Simulation summary

Compound	Symmetry	System	Theory	Remark	Result
amorphous SiO2 with 4.1 OH/nm²	-	reaction O-H* + InCp → O-In* + CpH (InCp = (cyclopentadienyl)indium), supercell area of 1.45 nm²	r2SCAN+rVV10	this method missed its lab check on barriers; one patch of a glass that a learned potential made; the slab has a lower form	transition-state energy (relative to the separated reactants) 0.00 eV
diamond cubic Si	Fd-3m	interstitial Cr atom paired with substitutional Al, charge 0, spin 5/2, about C3v symmetry, nucleus: Si with 3 Si at 2.34 to 2.39 Å, 1 Al at 2.48 Å and 1 Cr at 2.73 Å, 2.73 Å from the atom with the most spin, mean of 3 alike	r2SCAN on HSE06 geometries	-	net spin on the atom (in its Voronoi cell) 0.064 electrons
the gas-phase dissociative ionization e⁻ + SbMe → Sb + CH3⁺ + 2 e⁻	-	-	ωB97M-V//ωB97X-D3(BJ)	not checked against measurements	thermochemical threshold energy at 0 K 11.86 eV
NH3-induced splitting of Ti(OH)3-OTi(OH)3 (TiO2 model cluster) at its Ti–O bond under aqueous conditions	-	plus 3 explicit H2O, etchant conc. 1 M, route beginning with attachment of the incoming group to the metal	PBE0-D3(BJ)/SMD//B3LYP-D4	this method missed its lab check; the change with temperature is unreliable; the metal has fewer neighbors than in many solids, so may react far more easily than its film; the metal may hold too few waters; ωB97M-V's barriers on metals are below measured ones; forms with a further bridge, which can be much lower, were left out	log10 of the Eyring rate per bond in s⁻¹ (80 °C, 1 mol/L of etchant) 2.7
oxygen vacancy near the a-Al2O3/a-InGaZnO4 interface	-	d = 2.5 Å from interface 2 into a-InGaZnO4, first shell 1 Ga / 2 In / 1 Zn	HSE06	one site in one model; one charge is only metastable; the glass itself may hold the carrier; a nearby site is lower; a lower state of another sort isn't counted; a lower structure may be missing; this method missed its lab check	transition level above valence band of amorphous InGaZnO4 (+2/+1) 3.24 eV; transition level below conduction band of amorphous InGaZnO4 (+2/+1) -0.62 eV; transition level above valence band of amorphous Al2O3 (+2/+1) 3.14 eV; transition level below conduction band of amorphous Al2O3 (+2/+1) 2.30 eV
an isolated pair of neutral Y and Lu atoms	-	lowest electronic state found, relative to the separate atoms	scalar-relativistic PBE0	not checked against measurements	interaction energy (0.35 Å apart) 9367.1 eV; interaction energy (0.4 Å apart) 6409.8 eV; interaction energy (0.45 Å apart) 4518.2 eV; interaction energy (0.5 Å apart) 3225.1 eV; interaction energy (0.6 Å apart) 1679.4 eV; interaction energy (0.7 Å apart) 945.2 eV
bond scission in a free Rh(CO)(NO) molecule to form Rh(CO) and NO	-	-	ωB97M-V//ωB97X-D3(BJ)	not checked against measurements; unsure, as CCSD(T) disagrees	bond dissociation energy at 0 K 1.76 eV
BaGa4	I4/mmm	r2SCAN structure	LAK + Boltzmann transport with a constant mean free path	the same calculation in r2SCAN missed its lab check; the mean Hall coefficient's sign depends on the scattering that is assumed	ordinary weak-field Hall coefficient at 295 K (negative if electron-like) (field along a) 0.754 ×10⁻¹⁰ m³/C; ordinary weak-field Hall coefficient at 295 K (negative if electron-like) (field along c) -2.80 ×10⁻¹⁰ m³/C; ordinary weak-field Hall coefficient at 295 K (negative if electron-like) (averaged over directions) -0.431 ×10⁻¹⁰ m³/C